Calculated properties

- Na2Li2Cu4S5 (R-3m), anion: S: r2SCAN+rVV10 energy change on hydrolysis to give H2S -0.08 eV per H₂O
- monoclinic SrHf3S6 (C2/m, monoclinic), anion: S: r²SCAN energy change on hydrolysis to give H2S -1.83 eV per H₂O